Relaxed structures from a DFT study of interstitial H in amorphous In-Hf-Zn oxide (In:Hf:Zn = 3:1:2)

They can include metastable forms and reference structures, such as a clean host or a free molecule. Learned potentials proposed many of the starting structures, and made any amorphous part.

A periodic cell (HHf10In30O85Zn20, charge -1), relaxed in r2SCAN:
146
Lattice="12.2033 0 0 0 12.2033 0 0 0 12.2033" pbc="T T T"
O 11.594 10.982 0.204
In 3.639 11.721 0.248
O 6.591 8.399 0.386
O 8.305 1.398 0.631
Zn 3.087 2.155 0.708
In 10.129 5.588 0.658
O 3.03 5.327 0.911
In 12.007 2.921 1.201
O 1.413 8.538 1.191
Hf 1.033 6.178 1.32
O 8.259 6.316 1.301
O 5.275 2.085 1.447
Zn 8.658 3.069 1.408
In 6.612 0.399 1.454
In 5.048 9.073 1.481
O 7.92 10.784 1.456
In 8.334 8.529 1.604
O 5.757 5.697 1.721
O 11.395 6.998 1.734
In 11.812 9.443 1.854
O 10.286 3.944 1.963
H 0.04 11.942 2.165
O 5.355 10.926 2.373
O 11.785 1.356 2.513
O 0.62 4.486 2.456
O 0.579 11.192 2.503
O 2.61 2.145 2.574
Hf 3.993 5.846 2.668
O 7.564 3.766 2.799
O 9.917 9.297 2.797
O 4.117 7.944 2.905
In 2.296 0.086 3.036
Zn 2.235 8.793 2.954
O 2.04 6.58 3.118
Hf 7.336 5.767 3.229
In 8.809 11.263 3.221
Zn 4.519 2.256 3.287
O 7.474 0.843 3.372
O 7.338 7.872 3.371
Zn 1.808 3.558 3.703
O 3.67 4.258 3.907
O 0.284 8.757 3.887
O 3 10.328 3.945
O 9.299 5.942 4.006
In 10.85 4.383 4.141
In 10.566 7.668 4.123
O 5.473 6.029 4.227
O 4.037 0.511 4.299
Hf 5.049 10.954 4.318
Hf 11.509 1.152 4.44
Hf 7.693 2.519 4.428
O 9.771 2.469 4.389
O 10.269 11.745 4.542
O 7.313 10.68 4.582
O 0.297 3.042 4.82
Zn 1.173 7.176 4.809
O 1.134 0.269 4.905
O 5.58 2.572 4.953
Zn 4.067 7.683 5.061
O 7.192 4.514 5.216
O 11.789 6.194 5.178
In 7.342 8.669 5.307
O 5.174 9.196 5.428
Hf 5.088 4.48 5.504
In 1.658 10.492 5.643
O 9.522 8.655 5.714
O 2.301 8.347 5.915
Zn 10.448 10.4 5.966
O 5.607 11.846 6.164
O 3.819 6.116 6.274
O 8.015 1.797 6.371
O 10.2 4.288 6.361
In 7.709 11.869 6.422
In 4.085 1.051 6.476
O 3.035 2.86 6.468
O 11.417 1.356 6.687
In 8.394 5.334 6.698
O 7.16 7.032 6.698
O 12.172 10.134 6.746
In 0.947 2.483 6.874
Zn 9.833 2.481 6.888
O 3.07 11.296 7.067
In 11.571 5.659 7.294
O 7.337 9.741 7.255
O 1.083 4.487 7.37
In 5.223 10.15 7.444
O 9.508 11.399 7.361
Zn 5.434 6.683 7.515
Zn 8.913 8.254 7.62
O 5.273 4.594 7.659
In 3.077 4.503 7.918
In 2.552 7.733 7.901
O 9.641 6.453 8.014
Zn 10.782 0.349 8.289
O 0.363 7.277 8.305
O 4.691 8.28 8.288
Zn 7.648 2.051 8.391
O 7.912 4.075 8.398
O 7.122 0.116 8.495
O 4.36 1.434 8.522
In 12.065 9.384 8.629
Zn 8.277 10.714 8.909
O 9.609 1.879 8.952
Zn 2.753 11.13 9.009
O 1.057 1.794 9.086
O 3.175 6.205 9.095
O 9.837 9.189 9.148
O 2.009 9.3 9.178
Zn 6.29 4.534 9.4
O 11.397 4.765 9.376
O 4.69 10.779 9.396
O 11.638 11.391 9.579
Zn 2.941 1.98 9.708
In 9.26 5.012 9.777
In 5.62 0.452 9.916
O 2.555 3.927 10.072
O 7.24 9.421 10.13
O 7.439 6.241 10.204
In 12.043 6.641 10.34
O 6.969 2.131 10.418
In 0.403 3.388 10.388
Zn 8.602 7.925 10.442
In 5.22 8.92 10.356
O 12.011 8.8 10.745
O 9.011 11.749 10.765
O 2.099 11.392 10.886
Hf 9.064 1.727 10.978
Hf 3.383 5.604 11.044
O 10.058 6.579 11
Hf 10.435 10.264 10.996
O 5.276 4.511 11.077
In 0.388 0.361 11.158
O 4.696 7.089 11.2
O 4.038 1.508 11.265
O 11.089 1.886 11.416
O 1.665 6.803 11.418
In 1.836 9.119 11.374
O 9.07 3.794 11.532
Zn 7.551 10.578 11.718
Zn 5.629 2.747 11.821
O 5.876 11.706 11.843
O 9.303 9.017 12.021
O 3.867 9.566 11.995
O 1.318 2.168 12.066
O 12.188 4.858 12.093
In 6.499 6.233 12.069

A periodic cell (HHf10In30O85Zn20, charge -1), relaxed in HSE06:
146
Lattice="12.2033 0 0 0 12.2033 0 0 0 12.2033" pbc="T T T"
O 11.572 10.972 0.206
In 3.636 11.712 0.242
O 6.582 8.392 0.424
O 8.308 1.399 0.627
Zn 3.069 2.12 0.72
In 10.153 5.606 0.682
O 3.061 5.377 0.891
In 12.026 2.924 1.216
O 1.404 8.559 1.181
Hf 1.052 6.173 1.307
O 8.276 6.327 1.292
O 5.292 2.072 1.446
Zn 8.69 3.07 1.403
In 6.622 0.401 1.45
In 5.04 9.11 1.472
O 7.919 10.782 1.474
In 8.335 8.536 1.609
O 5.78 5.684 1.709
O 11.423 6.988 1.726
In 11.824 9.467 1.87
O 10.32 3.952 1.966
H 0.068 11.969 2.166
O 0.693 4.474 2.407
O 5.365 10.93 2.396
O 0.628 11.211 2.439
O 11.789 1.358 2.514
O 2.621 2.123 2.593
Hf 4.018 5.859 2.658
O 7.6 3.768 2.8
O 9.931 9.29 2.782
O 4.139 7.953 2.888
Zn 2.242 8.781 2.941
In 2.316 0.075 3.056
O 2.059 6.598 3.112
Hf 7.368 5.772 3.207
In 8.793 11.264 3.236
Zn 4.525 2.248 3.28
O 7.493 0.845 3.363
O 7.387 7.872 3.392
Zn 1.821 3.557 3.705
O 3.681 4.279 3.902
O 0.281 8.761 3.884
O 9.333 5.944 3.967
O 3.003 10.314 3.961
In 10.561 7.675 4.12
In 10.823 4.382 4.18
O 5.509 6.025 4.194
O 4.031 0.505 4.333
Hf 5.047 10.954 4.337
Hf 11.52 1.155 4.44
Hf 7.687 2.522 4.422
O 9.775 2.472 4.416
O 10.286 11.74 4.509
O 7.311 10.694 4.61
O 0.29 3.053 4.814
Zn 1.16 7.164 4.796
O 1.116 0.228 4.883
O 5.599 2.604 4.904
Zn 4.048 7.706 5.061
O 7.225 4.524 5.222
O 11.769 6.204 5.187
In 7.346 8.672 5.314
O 5.185 9.194 5.434
Hf 5.119 4.5 5.478
In 1.639 10.469 5.64
O 9.52 8.662 5.704
O 2.285 8.327 5.929
Zn 10.445 10.416 5.962
O 3.851 6.112 6.237
O 5.579 11.838 6.192
O 7.995 1.79 6.369
O 10.188 4.302 6.379
In 7.683 11.874 6.445
In 4.006 0.993 6.513
O 2.996 2.814 6.512
O 11.424 1.365 6.685
In 8.377 5.327 6.741
O 7.161 7.03 6.698
Zn 9.822 2.472 6.849
O 12.164 10.116 6.75
In 0.914 2.525 6.904
O 3.03 11.274 7.064
O 1.088 4.531 7.33
In 11.56 5.673 7.302
O 7.332 9.738 7.258
O 9.493 11.409 7.347
Zn 5.417 6.696 7.498
In 5.236 10.139 7.452
O 5.268 4.593 7.649
Zn 8.93 8.253 7.608
In 3.075 4.514 7.887
In 2.53 7.75 7.917
O 9.636 6.45 8.025
Zn 10.767 0.351 8.292
O 0.348 7.287 8.318
O 4.669 8.291 8.278
Zn 7.651 2.044 8.399
O 7.917 4.082 8.426
O 7.107 0.107 8.503
O 4.311 1.365 8.543
In 12.058 9.389 8.635
O 9.597 1.871 8.949
Zn 8.266 10.707 8.915
Zn 2.754 11.122 9.018
O 1.04 1.837 9.078
O 3.178 6.207 9.061
O 9.828 9.19 9.147
O 1.993 9.302 9.191
Zn 6.287 4.546 9.403
O 11.404 4.769 9.376
O 4.689 10.77 9.39
O 11.633 11.391 9.585
Zn 2.927 2.002 9.722
In 9.272 5.005 9.801
In 5.611 0.442 9.923
O 2.544 3.948 10.054
O 7.218 9.405 10.138
O 7.457 6.226 10.234
In 12.043 6.64 10.341
In 5.207 8.923 10.345
O 6.959 2.111 10.415
In 0.392 3.386 10.401
Zn 8.598 7.915 10.454
O 12.005 8.8 10.738
O 9.004 11.731 10.76
O 2.081 11.392 10.9
Hf 9.063 1.719 10.977
Hf 3.387 5.612 11.02
O 10.074 6.564 11.016
Hf 10.43 10.253 10.991
O 5.266 4.512 11.071
In 0.367 0.344 11.19
O 4.715 7.089 11.158
O 4.032 1.509 11.273
O 11.089 1.869 11.406
O 1.667 6.812 11.399
In 1.82 9.127 11.377
O 9.078 3.771 11.524
Zn 7.549 10.568 11.724
Zn 5.618 2.743 11.815
O 5.873 11.702 11.847
O 9.279 9.021 12.015
O 3.861 9.558 11.983
O 1.303 2.155 12.069
O 12.199 4.856 12.08
In 6.491 6.251 12.07

A periodic cell (HHf10In30O85Zn20, charge -1), relaxed in r2SCAN:
146
Lattice="12.2033 0 0 0 12.2033 0 0 0 12.2033" pbc="T T T"
O 1.332 2.312 0.064
O 0.099 4.907 0.08
O 6.627 8.252 0.325
In 0.41 0.316 0.401
O 11.447 10.764 0.542
O 8.371 1.225 0.765
Zn 3.123 2.032 0.833
In 10.226 5.468 0.762
O 3.05 5.412 0.965
O 1.403 8.624 1.168
O 2.367 0.012 1.293
O 8.314 6.203 1.28
O 5.115 2.1 1.44
Hf 1.129 6.34 1.355
In 6.505 0.449 1.483
Zn 8.909 2.895 1.496
In 8.393 8.336 1.548
In 5.447 9.409 1.499
O 7.548 10.534 1.5
In 0.286 3.146 1.679
O 11.417 7.078 1.66
O 5.831 5.53 1.788
In 11.716 9.203 1.939
O 10.519 3.822 2.077
O 12.028 1.115 2.376
O 5.065 11.236 2.406
O 4.366 8.046 2.557
O 2.394 2.442 2.651
O 7.744 3.753 2.741
Hf 4.111 6 2.674
Zn 2.602 8.89 2.664
O 0.691 4.872 2.773
O 9.792 9.268 2.815
O 2.191 6.907 3.131
In 8.588 11.138 3.197
In 2.082 0.37 3.277
O 7.458 0.828 3.342
Zn 4.344 2.468 3.294
Hf 7.383 5.737 3.288
O 7.412 7.83 3.392
O 9.395 5.96 3.846
O 2.814 10.42 3.766
O 3.621 4.489 3.992
O 0.103 8.854 3.968
Zn 1.831 3.844 4.057
In 10.831 4.422 4.225
O 3.841 0.749 4.319
Hf 11.341 1.09 4.343
O 5.468 6.185 4.308
In 10.436 7.711 4.296
O 9.748 2.419 4.352
Hf 7.629 2.534 4.358
Hf 4.754 11.092 4.434
O 10.106 11.704 4.422
O 5.641 2.79 4.649
O 0.225 2.916 4.639
O 7.075 10.709 4.558
Zn 1.084 7.173 4.7
O 0.735 12.081 4.735
O 7.311 4.596 5.154
Zn 4.032 7.596 5.205
O 11.741 6.232 5.281
In 7.2 8.721 5.322
O 5.044 9.189 5.311
In 1.482 10.207 5.477
Hf 5.138 4.531 5.614
O 9.397 8.74 5.772
O 2.221 8.209 5.914
Zn 10.388 10.469 5.931
O 5.447 12.088 6.143
O 10.089 4.277 6.332
O 7.945 1.837 6.359
O 3.21 11.029 6.431
In 7.501 11.919 6.404
O 3.843 6.133 6.482
In 3.685 1.1 6.561
O 11.298 1.219 6.579
Zn 9.807 2.421 6.605
O 3.838 3.315 6.6
O 12.054 9.982 6.717
In 1.043 2.046 6.819
O 7.347 7.174 6.799
In 8.204 5.201 6.938
O 0.99 4.176 7.126
O 7 9.891 7.202
In 11.563 5.462 7.349
O 9.322 11.347 7.285
In 4.937 10.224 7.36
O 5.915 4.942 7.57
Zn 5.562 6.844 7.589
Zn 9.026 8.041 7.594
In 2.854 4.557 7.885
In 2.553 7.742 7.949
O 9.684 6.259 8.124
Zn 10.567 0.263 8.235
O 4.649 8.333 8.332
O 0.385 7.101 8.364
Zn 7.787 1.961 8.47
O 7.132 0.095 8.556
O 4.308 1.354 8.565
O 8.037 3.9 8.628
In 12.004 9.184 8.577
Zn 8.151 10.503 8.761
O 9.663 1.745 9.101
O 3.111 6.155 9.133
O 9.743 9.068 9.139
O 1.977 9.374 9.146
O 1.086 1.658 9.152
Zn 6.351 4.585 9.441
H 3.481 10.581 9.357
O 11.526 11.189 9.397
O 11.504 4.583 9.497
O 4.444 10.76 9.478
Zn 1.012 12.038 9.586
Zn 2.992 2.065 9.715
In 5.641 0.5 9.901
In 9.361 4.87 9.923
O 2.439 3.892 10.091
O 7.185 9.402 10.123
O 7.509 6.142 10.292
In 12.097 6.494 10.417
Zn 8.633 7.833 10.446
In 5.236 8.809 10.394
O 7.017 2.021 10.604
In 0.29 3.093 10.582
O 11.976 8.729 10.731
O 9.057 11.646 10.856
Hf 10.518 10.224 11.026
Hf 9.18 1.556 11.097
O 5.247 4.422 11.059
Hf 3.36 5.521 11.07
O 10.121 6.472 11.085
O 4.719 6.961 11.136
O 1.727 11.295 11.167
O 3.972 1.383 11.287
In 1.821 9.08 11.303
O 1.715 6.842 11.437
O 11.193 1.462 11.475
O 9.303 3.623 11.67
Zn 7.613 10.542 11.694
O 5.874 11.668 11.824
Zn 5.65 2.715 11.854
O 9.289 9.001 11.97
O 3.914 9.518 12.007
In 3.692 11.593 12.024
In 6.488 6.142 12.122

A periodic cell (HHf10In30O85Zn20, charge -1), relaxed in HSE06:
146
Lattice="12.2033 0 0 0 12.2033 0 0 0 12.2033" pbc="T T T"
O 1.31 2.318 0.072
O 0.099 4.92 0.075
In 0.394 0.316 0.418
O 6.622 8.266 0.362
O 11.459 10.748 0.542
O 8.345 1.249 0.753
Zn 3.109 2.027 0.835
In 10.236 5.503 0.774
O 3.069 5.441 0.945
O 1.399 8.623 1.164
O 2.354 0.003 1.29
O 8.323 6.225 1.288
Hf 1.141 6.334 1.34
O 5.12 2.084 1.431
In 6.506 0.443 1.487
Zn 8.893 2.93 1.474
In 5.411 9.421 1.481
O 7.557 10.553 1.514
In 8.376 8.354 1.57
In 0.255 3.154 1.664
O 11.433 7.078 1.659
O 5.844 5.543 1.783
In 11.709 9.189 1.938
O 10.513 3.852 2.073
O 12.007 1.14 2.359
O 5.077 11.222 2.422
O 4.366 8.049 2.549
O 2.41 2.413 2.658
O 0.723 4.856 2.735
Hf 4.122 6.001 2.671
Zn 2.593 8.876 2.667
O 7.741 3.756 2.751
O 9.794 9.261 2.816
O 2.2 6.897 3.136
In 8.584 11.142 3.214
In 2.115 0.358 3.276
O 7.465 0.83 3.336
Zn 4.365 2.457 3.29
Hf 7.393 5.742 3.29
O 7.438 7.828 3.427
O 9.407 5.957 3.845
O 2.817 10.408 3.772
Zn 1.841 3.828 4.019
O 3.639 4.479 3.978
O 0.09 8.842 3.961
In 10.818 4.417 4.236
O 3.853 0.738 4.329
Hf 11.355 1.093 4.33
O 5.475 6.177 4.296
In 10.429 7.705 4.295
O 9.751 2.418 4.357
Hf 7.631 2.533 4.36
Hf 4.754 11.082 4.449
O 10.126 11.703 4.397
O 0.215 2.929 4.628
O 7.093 10.715 4.586
O 5.651 2.788 4.657
Zn 1.076 7.181 4.699
O 0.744 12.074 4.698
O 7.318 4.597 5.161
Zn 4.023 7.605 5.208
O 11.738 6.225 5.28
In 7.213 8.729 5.338
O 5.059 9.183 5.317
In 1.488 10.213 5.482
Hf 5.143 4.534 5.613
O 9.413 8.735 5.772
O 2.213 8.209 5.929
Zn 10.394 10.472 5.924
O 5.441 12.079 6.157
O 10.086 4.28 6.336
O 7.948 1.824 6.36
O 3.216 11.019 6.419
In 7.487 11.918 6.427
O 3.856 6.129 6.467
In 3.683 1.101 6.568
O 11.313 1.221 6.573
Zn 9.812 2.417 6.578
O 3.857 3.321 6.622
O 12.068 9.992 6.723
In 1.045 2.055 6.822
O 7.36 7.174 6.797
In 8.2 5.198 6.947
O 0.984 4.177 7.143
O 6.986 9.888 7.212
In 11.559 5.46 7.346
O 9.311 11.34 7.272
In 4.932 10.222 7.356
O 5.931 4.954 7.572
Zn 5.566 6.853 7.574
Zn 9.049 8.025 7.588
In 2.849 4.567 7.868
In 2.545 7.752 7.957
O 9.688 6.244 8.124
Zn 10.548 0.255 8.226
O 4.636 8.338 8.319
O 0.368 7.104 8.364
Zn 7.788 1.964 8.474
O 7.127 0.087 8.568
O 4.302 1.327 8.57
O 8.049 3.91 8.638
In 12.01 9.188 8.578
Zn 8.137 10.491 8.768
O 9.653 1.729 9.105
O 3.106 6.157 9.111
O 9.732 9.063 9.146
O 1.088 1.667 9.162
O 1.97 9.361 9.158
Zn 6.367 4.605 9.449
H 3.474 10.574 9.353
O 11.514 11.177 9.393
O 11.51 4.578 9.509
O 4.433 10.753 9.463
Zn 0.976 12.054 9.608
Zn 2.997 2.072 9.711
In 5.639 0.495 9.902
In 9.372 4.864 9.934
O 2.45 3.902 10.083
O 7.164 9.395 10.142
O 7.525 6.136 10.326
In 12.099 6.489 10.409
In 5.216 8.822 10.372
Zn 8.638 7.83 10.464
O 7.003 2.013 10.589
In 0.297 3.091 10.579
O 11.972 8.726 10.721
O 9.058 11.633 10.873
Hf 10.512 10.211 11.03
Hf 9.18 1.547 11.098
O 5.245 4.433 11.061
Hf 3.369 5.534 11.052
O 10.137 6.46 11.086
O 4.735 6.974 11.11
O 1.713 11.296 11.171
O 3.959 1.38 11.29
In 1.802 9.086 11.307
O 1.715 6.846 11.419
O 11.198 1.448 11.464
O 9.307 3.609 11.659
Zn 7.605 10.536 11.707
Zn 5.645 2.717 11.846
O 5.851 11.669 11.831
O 9.285 8.996 11.986
O 3.902 9.533 11.989
In 3.671 11.601 12.01
In 6.483 6.171 12.129

A periodic cell (Hf10In30O85Zn20), relaxed in r2SCAN:
145
Lattice="12.2033 0 0 0 12.2033 0 0 0 12.2033" pbc="T T T"
O 0.02 4.977 0.006
In 0.559 0.311 0.151
O 6.558 8.332 0.373
O 11.544 10.819 0.477
O 8.4 1.298 0.682
In 10.157 5.563 0.684
Zn 3.172 1.986 0.768
O 3.047 5.447 0.929
O 1.402 8.587 1.162
O 2.454 12.129 1.16
In 0.015 3.114 1.325
Hf 1.096 6.289 1.319
O 8.278 6.291 1.292
In 6.587 0.389 1.419
O 5.213 2.043 1.391
Zn 8.759 2.996 1.43
In 5.115 9.222 1.451
O 7.764 10.679 1.469
In 8.309 8.471 1.569
O 5.782 5.658 1.739
O 11.382 7.042 1.73
In 11.673 9.19 1.831
O 10.381 3.909 1.994
O 12.094 1.186 2.323
O 5.179 11.083 2.338
O 2.654 2.284 2.641
O 0.667 4.661 2.598
Hf 4.04 5.959 2.671
O 7.62 3.753 2.765
O 9.813 9.254 2.833
O 4.196 8.051 2.858
Zn 2.293 8.861 2.883
O 2.083 6.751 3.144
In 2.218 0.273 3.173
Hf 7.356 5.762 3.237
In 8.696 11.199 3.204
Zn 4.535 2.31 3.279
O 7.417 0.827 3.352
O 7.371 7.854 3.416
Zn 1.874 3.684 3.801
O 0.205 8.885 3.841
O 3.681 4.401 3.93
O 2.897 10.407 3.916
O 9.319 5.919 3.984
In 10.87 4.41 4.151
In 10.451 7.695 4.224
Hf 11.426 1.137 4.281
O 9.784 2.419 4.25
O 5.507 6.102 4.256
Hf 4.959 10.997 4.313
O 3.971 0.57 4.365
Hf 7.677 2.506 4.39
O 10.251 11.705 4.402
O 7.181 10.684 4.564
O 0.299 2.96 4.719
O 0.936 0.082 4.776
Zn 1.092 7.265 4.77
O 5.594 2.634 4.875
Zn 3.994 7.707 5.083
O 7.212 4.53 5.194
O 11.749 6.251 5.214
In 7.205 8.682 5.357
Hf 5.094 4.529 5.497
O 5.034 9.257 5.452
In 1.591 10.442 5.663
O 9.397 8.673 5.765
O 2.245 8.357 5.93
Zn 10.403 10.418 5.897
O 5.479 11.849 6.209
O 8.036 1.771 6.32
O 10.188 4.212 6.313
O 3.8 6.145 6.279
O 3.037 2.907 6.378
In 7.607 11.847 6.424
In 4.03 1.094 6.532
O 11.411 1.253 6.566
In 8.371 5.26 6.736
O 12.078 9.952 6.663
In 0.942 2.407 6.774
Zn 9.864 2.389 6.849
O 7.186 7.036 6.798
O 2.809 11.465 7.165
O 1.043 4.408 7.267
In 11.554 5.562 7.309
O 7.129 9.795 7.258
O 9.453 11.359 7.29
Zn 5.397 6.721 7.534
In 4.979 10.242 7.526
O 5.278 4.648 7.644
Zn 8.855 8.119 7.627
In 3.026 4.525 7.857
In 2.494 7.764 7.938
O 9.663 6.33 8.036
Zn 10.763 0.237 8.26
O 4.612 8.313 8.3
Zn 7.749 2.03 8.412
O 7.917 4.009 8.427
O 0.349 7.139 8.354
O 7.239 0.115 8.493
O 4.596 1.629 8.465
In 11.906 9.179 8.548
O 1.281 1.587 8.824
Zn 8.252 10.577 8.832
Zn 1.721 11.488 8.932
O 9.715 1.832 8.965
O 3.126 6.188 9.078
O 9.76 9.096 9.129
O 1.862 9.379 9.091
Zn 6.275 4.553 9.377
O 11.453 4.557 9.444
O 11.699 11.196 9.41
O 4.642 10.84 9.541
Zn 3.093 2.036 9.59
In 5.736 0.471 9.834
In 9.293 4.893 9.822
O 2.494 3.881 9.994
O 7.256 9.358 10.138
O 7.471 6.14 10.236
In 0.4 2.991 10.285
In 5.244 8.877 10.332
In 12.087 6.456 10.39
O 7.074 2.06 10.493
Zn 8.655 7.87 10.468
O 11.95 8.699 10.758
O 9.1 11.693 10.77
O 1.8 11.366 10.924
Hf 9.192 1.619 11.027
Hf 3.367 5.558 11.014
O 10.077 6.498 10.991
Hf 10.579 10.273 10.984
O 5.24 4.438 11.054
O 4.72 7.009 11.1
O 4.046 1.418 11.187
In 1.774 9.108 11.278
O 11.235 1.62 11.44
O 1.71 6.836 11.397
O 9.215 3.681 11.582
Zn 7.65 10.547 11.683
In 3.749 11.571 11.738
Zn 5.672 2.703 11.786
O 5.942 11.681 11.8
O 9.343 9.049 12.001
O 3.844 9.485 11.956
O 1.404 2.338 12.137
In 6.476 6.187 12.066
